orthorhombic SrPdIn (space group Pnma, orthorhombic), at the r2SCAN equilibrium geometry, lattice constants ordered b < a < c
functional: r2SCAN + Boltzmann transport with a constant mean free path
remark: this method missed its lab check; the bands' parts of the mean Hall coefficient nearly cancel, so unequal scattering could change even its sign; so anisotropic that a polycrystal's value can lie far from the mean
Hall carrier concentration nH at 295 K (from the magnitude of the mean RH): 9.48 ×10²² cm⁻³
Hall mobility at 295 K divided by the mean free path in nm: 0.339 cm²/(V s)

LuRuGe (space group Pnma), r2SCAN structure, axes b < a < c
functional: r2SCAN + Boltzmann transport with a constant mean free path
remark: this method missed its lab check; so anisotropic that a polycrystal's value can lie far from the mean
Hall carrier concentration nH at 295 K (from the magnitude of the mean RH): 1.29 ×10²² cm⁻³
Hall mobility at 295 K divided by the mean free path in nm: 3.30 cm²/(V s)

Chevrel-phase Mo3Te4, relaxed using the r2SCAN functional
functional: r2SCAN+SOC + Boltzmann transport with a constant mean free path
remark: the same calculation in r2SCAN missed its lab check; its Fermi surface is small, so slight doping could change this greatly; the mean Hall coefficient's sign depends on the scattering that is assumed
Hall carrier concentration nH at 295 K (from the magnitude of the mean RH): 0.339 ×10²² cm⁻³
Hall mobility at 295 K divided by the mean free path in nm: 1.18 cm²/(V s)

orthorhombic Zr3As2 (space group Pnma, orthorhombic), r²SCAN geometry, b < c < a setting
functional: r2SCAN+SOC + Boltzmann transport with a constant mean free path
remark: the same calculation in r2SCAN missed its lab check
Hall carrier concentration nH at 295 K (from the magnitude of the mean RH): 1.53 ×10²² cm⁻³
Hall mobility at 295 K divided by the mean free path in nm: 1.25 cm²/(V s)

antiperovskite Y3AlC, relaxed using the r2SCAN functional
functional: r2SCAN + Boltzmann transport with a constant mean free path
remark: this method missed its lab check; its Fermi surface is small, so slight doping could change this greatly
Hall carrier concentration nH at 295 K (from the magnitude of the mean RH): 0.0449 ×10²² cm⁻³
Hall mobility at 295 K divided by the mean free path in nm: 6.35 cm²/(V s)

cubic Nb3Al2C (space group P4_132, cubic), relaxed using the r2SCAN functional
functional: HSE06 + Boltzmann transport with a constant mean free path
remark: the same calculation in r2SCAN missed its lab check
Hall carrier concentration nH at 295 K (from the magnitude of the mean RH): 0.432 ×10²² cm⁻³
Hall mobility at 295 K divided by the mean free path in nm: 4.04 cm²/(V s)

CsCl-type MgRh (space group Pm-3m, cubic), relaxed using the r2SCAN functional
functional: r2SCAN + Boltzmann transport with a constant mean free path
remark: this method missed its lab check
Hall carrier concentration nH at 295 K (from the magnitude of the mean RH): 6.64 ×10²² cm⁻³
Hall mobility at 295 K divided by the mean free path in nm: 1.22 cm²/(V s)

Chevrel-phase LaMo6S8, relaxed using the r2SCAN functional
functional: LAK + Boltzmann transport with a constant mean free path
remark: the same calculation in r2SCAN missed its lab check; so anisotropic that a polycrystal's value can lie far from the mean
Hall carrier concentration nH at 295 K (from the magnitude of the mean RH): 0.420 ×10²² cm⁻³
Hall mobility at 295 K divided by the mean free path in nm: 2.99 cm²/(V s)

NiPdTe (space group Pnma), r2SCAN structure, axes b < c < a
functional: LAK + Boltzmann transport with a constant mean free path
remark: the same calculation in r2SCAN missed its lab check
Hall carrier concentration nH at 295 K (from the magnitude of the mean RH): 2.31 ×10²² cm⁻³
Hall mobility at 295 K divided by the mean free path in nm: 1.62 cm²/(V s)

Re3P4 (space group C2/m), r2SCAN structure, axes b < c < a
functional: PBEsol + Boltzmann transport with a constant mean free path
remark: the same calculation in r2SCAN missed its lab check; the mean Hall coefficient's sign depends on the scattering that is assumed; so anisotropic that a polycrystal's value can lie far from the mean
Hall carrier concentration nH at 295 K (from the magnitude of the mean RH): 4.54 ×10²² cm⁻³
Hall mobility at 295 K divided by the mean free path in nm: 0.738 cm²/(V s)

B20 PtAl, relaxed using the r2SCAN functional
functional: r2SCAN + Boltzmann transport with a constant mean free path
remark: this method missed its lab check
Hall carrier concentration nH at 295 K (from the magnitude of the mean RH): 0.414 ×10²² cm⁻³
Hall mobility at 295 K divided by the mean free path in nm: 4.04 cm²/(V s)

CaNi4B (space group P6/mmm), r2SCAN structure
functional: r2SCAN + Boltzmann transport with a constant mean free path
remark: this method missed its lab check; the bands' parts of the mean Hall coefficient nearly cancel, so unequal scattering could change even its sign
Hall carrier concentration nH at 295 K (from the magnitude of the mean RH): 8.98 ×10²² cm⁻³
Hall mobility at 295 K divided by the mean free path in nm: 0.405 cm²/(V s)

Chevrel-type CdMo6Se8, relaxed using the r2SCAN functional
functional: PBEsol + Boltzmann transport with a constant mean free path
remark: the same calculation in r2SCAN missed its lab check
Hall carrier concentration nH at 295 K (from the magnitude of the mean RH): 1.05 ×10²² cm⁻³
Hall mobility at 295 K divided by the mean free path in nm: 1.43 cm²/(V s)

tetragonal Na2PdH2 (space group I4/mmm, tetragonal), relaxed using the r2SCAN functional
functional: LAK + Boltzmann transport with a constant mean free path
remark: the same calculation in r2SCAN missed its lab check; so anisotropic that a polycrystal's value can lie far from the mean
Hall carrier concentration nH at 295 K (from the magnitude of the mean RH): 0.0368 ×10²² cm⁻³
Hall mobility at 295 K divided by the mean free path in nm: 13.8 cm²/(V s)

trigonal Ta2N (space group P-3m1, trigonal), relaxed using the r2SCAN functional
functional: LAK + Boltzmann transport with a constant mean free path
remark: the same calculation in r2SCAN missed its lab check
Hall carrier concentration nH at 295 K (from the magnitude of the mean RH): 6.28 ×10²² cm⁻³
Hall mobility at 295 K divided by the mean free path in nm: 1.03 cm²/(V s)

orthorhombic CaNiGe2 (space group Cmcm, orthorhombic), geometry optimized at the r²SCAN level, axis convention c < a < b
functional: HSE06 + Boltzmann transport with a constant mean free path
remark: the same calculation in r2SCAN missed its lab check
Hall carrier concentration nH at 295 K (from the magnitude of the mean RH): 3.89 ×10²² cm⁻³
Hall mobility at 295 K divided by the mean free path in nm: 1.16 cm²/(V s)

hexagonal HfRe2 (space group P6_3/mmc, hexagonal), relaxed using the r2SCAN functional
functional: PBEsol + Boltzmann transport with a constant mean free path
remark: the same calculation in r2SCAN missed its lab check
Hall carrier concentration nH at 295 K (from the magnitude of the mean RH): 7.65 ×10²² cm⁻³
Hall mobility at 295 K divided by the mean free path in nm: 0.678 cm²/(V s)

orthorhombic La2Ir3Ge5 (space group Ibam, orthorhombic), geometry optimized at the r²SCAN level, axis convention c < a < b
functional: PBEsol + Boltzmann transport with a constant mean free path
remark: the same calculation in r2SCAN missed its lab check
Hall carrier concentration nH at 295 K (from the magnitude of the mean RH): 1.48 ×10²² cm⁻³
Hall mobility at 295 K divided by the mean free path in nm: 1.33 cm²/(V s)

orthorhombic Ca2In (space group Pnma, orthorhombic), at the r2SCAN equilibrium geometry, lattice constants ordered b < a < c
functional: r2SCAN + Boltzmann transport with a constant mean free path
remark: this method missed its lab check; the bands' parts of the mean Hall coefficient nearly cancel, so unequal scattering could change even its sign
Hall carrier concentration nH at 295 K (from the magnitude of the mean RH): 1.24 ×10²² cm⁻³
Hall mobility at 295 K divided by the mean free path in nm: 1.25 cm²/(V s)

LaRh3B2 (space group P6/mmm), r2SCAN structure
functional: HSE06 + Boltzmann transport with a constant mean free path
remark: the same calculation in r2SCAN missed its lab check; so anisotropic that a polycrystal's value can lie far from the mean
Hall carrier concentration nH at 295 K (from the magnitude of the mean RH): 1.37 ×10²² cm⁻³
Hall mobility at 295 K divided by the mean free path in nm: 4.13 cm²/(V s)

hexagonal Zr5Sn3C (space group P6_3/mcm, hexagonal), relaxed using the r2SCAN functional
functional: r2SCAN+SOC + Boltzmann transport with a constant mean free path
remark: the same calculation in r2SCAN missed its lab check; so anisotropic that a polycrystal's value can lie far from the mean
Hall carrier concentration nH at 295 K (from the magnitude of the mean RH): 1.55 ×10²² cm⁻³
Hall mobility at 295 K divided by the mean free path in nm: 1.85 cm²/(V s)

cubic Sc4Rh7Ge6 (space group Im-3m, cubic), relaxed using the r2SCAN functional
functional: LAK + Boltzmann transport with a constant mean free path
remark: the same calculation in r2SCAN missed its lab check
Hall carrier concentration nH at 295 K (from the magnitude of the mean RH): 1.28 ×10²² cm⁻³
Hall mobility at 295 K divided by the mean free path in nm: 2.32 cm²/(V s)

orthorhombic LaPdSn2 (space group Cmcm, orthorhombic), r²SCAN geometry, a < c < b setting
functional: HSE06 + Boltzmann transport with a constant mean free path
remark: the same calculation in r2SCAN missed its lab check; so anisotropic that a polycrystal's value can lie far from the mean
Hall carrier concentration nH at 295 K (from the magnitude of the mean RH): 1.88 ×10²² cm⁻³
Hall mobility at 295 K divided by the mean free path in nm: 1.73 cm²/(V s)

B32 LiCd, relaxed using the r2SCAN functional
functional: HSE06 + Boltzmann transport with a constant mean free path
remark: the same calculation in r2SCAN missed its lab check
Hall carrier concentration nH at 295 K (from the magnitude of the mean RH): 9.39 ×10²² cm⁻³
Hall mobility at 295 K divided by the mean free path in nm: 0.660 cm²/(V s)